Calculations on the product complex of the gas-phase ligand exchange NbF5 + SiCl(CH3)3 → NbClF4 + SiF(CH3)3 (singlet) with ωB97X-D3(BJ) yield a length of the Nb–F bond that is cleaved in the reaction of 2.25 Å, a Mayer bond order of the Nb–F bond broken in the reaction of 0.21, a length of the Si–Cl bond that is cleaved in the reaction of 4.14 Å, a Mayer bond order of the Si–Cl bond broken in the reaction of 0.00, a Nb-Cl internuclear distance for the bond formed in going from reactants to products of 2.32 Å and a MBO(Nb–Cl) for the bond formed during the reaction of 1.06.